Compound  Space group  System  Method  Remark  Result
2H-aluminum nitride (10-10)  -  10.8 Å film  PBE+D3  doubtful: it includes the strain energy of another functional's geometry  surface energy γ 2.47 J/m^2
ordered TaAs0.5P0.5 (100)  Imm2  8.4 Å film  PBEsol  -  avg. NN distance r_NN 2.483 Å; slab thickness between the outermost nuclei 7.053 Å; shortest interatomic distance 2.346 Å
wolframite nickel(II) tungstate (001)  -  7.4 Å film  PBEsol  -  electron affinity (EA) 5.98 eV
tantalum niobium vanadium nitride TaNbV4N6  Amm2  -  r²SCAN  -  calculated E_gap 0.00 eV